Calculated properties

r2SCAN+rVV10 run on (Sr, Hf) co-substituted perovskite BaTiO3 (4 Sr on Ba sites and 4 Hf on Ti sites per 8 formula units), single stress-free SQS cell, P1 (remark: not checked against measurements) finished: Sr effective coordination number = 10.9, maximum Sr displacement from the ideal position = 0.14 angstrom, mean Ti–X distance (X = bonded atom) = 1.950 angstrom, minimum bond length around Ti = 1.839 angstrom, Ti effective coordination number = 5.3, maximum Ti displacement from the ideal position = 0.16 angstrom